{"compound": "orthorhombic Ag2CdGeS2Se2", "space_group": "Fmm2, no. 42", "method": "SevenNet-l3i5 (machine-learned potential)", "min. optical phonon freq. at Γ (imag. as negative) [cm⁻¹]": 29.43}
{"compound": "tetragonal Pt5Au", "space_group": "P4/mmm, no. 123", "method": "DFT-HSE06", "min. optical phonon freq. at Γ (imag. as negative) [cm⁻¹]": 39.09}
{"compound": "tetragonal ordered NaMgAs0.5Sb0.5", "space_group": "P4mm, no. 99", "method": "N12", "min. optical phonon freq. at Γ (imag. as negative) [cm⁻¹]": 93.62}
{"compound": "Zr2TaRu6In3", "space_group": "Cmmm", "method": "DFT-r2SCAN", "min. optical phonon freq. at Γ (imag. as negative) [cm⁻¹]": 107.2}
{"compound": "delafossite copper indium oxide", "space_group": "R-3m, no. 166", "system": "+1.5% uniaxial strain along [11-20], other dimensions held", "method": "MACE-MPA-0 (machine-learned potential)", "min. optical phonon freq. at Γ (imag. as negative) [cm⁻¹]": 112.9}
{"compound": "Ta3Ag", "space_group": "Pm-3n", "method": "DFT-HSE06", "min. optical phonon freq. at Γ (imag. as negative) [cm⁻¹]": 56.07}
{"compound": "B3 aluminum antimonide", "system": "-0.75% biaxial strain in the (110) plane", "method": "DFT-r2SCAN", "min. optical phonon freq. at Γ (imag. as negative) [cm⁻¹]": 316.5, "relative permittivity εr (electronic contribution, averaged over directions)": 10.15, "directionally averaged long-wavelength refractive index": 3.186, "experiment": "unstrained AlSb (F-43m): electronic permittivity = 10 (300 K), refractive index = 3.2 (298 K)"}
{"compound": "tetragonal MnInAl", "space_group": "P4_2/mmc, no. 131", "method": "DFT-PBEsol", "remark": "not the ground state", "min. optical phonon freq. at Γ (imag. as negative) [cm⁻¹]": 71.33}
{"compound": "orthorhombic LiMgGaO3", "space_group": "Imm2, no. 44", "method": "MACE-MPA-0+D3(BJ) (machine-learned potential)", "min. optical phonon freq. at Γ (imag. as negative) [cm⁻¹]": 214.3}
{"compound": "rhombohedral ScCuO2", "method": "DFT-r2SCAN", "min. optical phonon freq. at Γ (imag. as negative) [cm⁻¹]": 133.3, "mean phonon thermal conductivity κph at a temperature of 300 K [W/mK]": 25.59, "lattice contribution to the thermal conductivity normal to the c axis at 300 K [W/mK]": 21.82, "c-axis κ_lat at 300 K [W/mK]": 33.13, "average lattice thermal conductivity of the isotopically pure crystal at 300 K [W/mK]": 26.23}
{"compound": "triclinic RbInBr6", "space_group": "P1, no. 1", "method": "DFT-r2SCAN", "min. optical phonon freq. at Γ (imag. as negative) [cm⁻¹]": 19.36}
{"compound": "trigonal ZrPt2S2Te4", "space_group": "P3m1, no. 156", "system": "at 1.5 GPa", "method": "rVV10", "min. optical phonon freq. at Γ (imag. as negative) [cm⁻¹]": 28.96}
{"compound": "Heusler NbCo2Al", "system": "+1.6% biaxial strain in the (001) plane", "method": "DFT-HSE06", "min. optical phonon freq. at Γ (imag. as negative) [cm⁻¹]": 201.9}
{"compound": "rhombohedral La2GaCoO6", "space_group": "R-3, no. 148", "method": "DFT-HSE06", "min. optical phonon freq. at Γ (imag. as negative) [cm⁻¹]": 50.42}
{"compound": "SnGeSi", "space_group": "C2/m", "system": "-1.6% biaxial strain in the (100) plane", "method": "GFN1-xTB (tight binding)", "min. optical phonon freq. at Γ (imag. as negative) [cm⁻¹]": 45.48}
{"compound": "monoclinic Cd2HgSeTe2", "space_group": "Cm, no. 8", "method": "DFT-PBEsol", "min. optical phonon freq. at Γ (imag. as negative) [cm⁻¹]": 26.97}
{"compound": "tetragonal ScPd2Ag", "space_group": "P4/mmm, no. 123", "system": "on the lattice of ScPd2Cu", "method": "DFT-PBEsol", "min. optical phonon freq. at Γ (imag. as negative) [cm⁻¹]": 154.4, "basal-plane ρe-ph at 300 K [μΩ·cm]": 10.22, "phonon-induced electrical resistivity in the c direction at 300 K [μΩ·cm]": 10.38, "electron-phonon coupling constant λ": 0.055, "300 K electron mean free path [nm]": 60.09}
{"compound": "tetragonal ordered Sc0.25Ga0.5Al0.25N", "space_group": "I-4, no. 82", "method": "DFT-PBEsol", "min. optical phonon freq. at Γ (imag. as negative) [cm⁻¹]": 201.2, "relative permittivity εr (electronic contribution, averaged over directions)": 5.969, "directionally averaged long-wavelength refractive index": 2.443, "extraordinary minus ordinary refractive index": 0.008}
{"compound": "tetragonal ordered MgS0.8Te0.2", "space_group": "I-4m2, no. 119", "system": "-1% biaxial strain in the (001) plane", "method": "DFT-r2SCAN", "min. optical phonon freq. at Γ (imag. as negative) [cm⁻¹]": 52.50, "relative permittivity εr (electronic contribution, averaged over directions)": 4.081, "directionally averaged long-wavelength refractive index": 2.020, "extraordinary minus ordinary refractive index": -0.002}
{"compound": "orthorhombic antimony trifluoride", "space_group": "Cmcm, no. 63", "method": "rVV10", "remark": "doubtful: it relaxed to a cell whose proportions differ from the given one's by over 8%", "min. optical phonon freq. at Γ (imag. as negative) [cm⁻¹]": -129.5}
{"compound": "K3Ag3P2", "space_group": "R-3m", "method": "DFT (LDA)", "min. optical phonon freq. at Γ (imag. as negative) [cm⁻¹]": 72.00}
{"compound": "rhombohedral Te2Se", "space_group": "R3m, no. 160", "system": "-1.2% biaxial strain in the (0001) plane", "method": "r²SCAN+D3(BJ)", "min. optical phonon freq. at Γ (imag. as negative) [cm⁻¹]": 83.59, "mean phonon thermal conductivity κph at a temperature of 300 K [W/mK]": 2.657, "lattice contribution to the thermal conductivity normal to the c axis at 300 K [W/mK]": 3.501, "c-axis κ_lat at 300 K [W/mK]": 0.969, "average lattice thermal conductivity of the isotopically pure crystal at 300 K [W/mK]": 2.673}
{"compound": "cubic TiCuRhGa", "space_group": "F-43m, no. 216", "method": "DFT-PBEsol", "min. optical phonon freq. at Γ (imag. as negative) [cm⁻¹]": 115.7}
{"compound": "Ba4MnZn3Ge4", "space_group": "I-42m", "method": "PET-OMat-S (machine-learned potential)", "min. optical phonon freq. at Γ (imag. as negative) [cm⁻¹]": 60.54}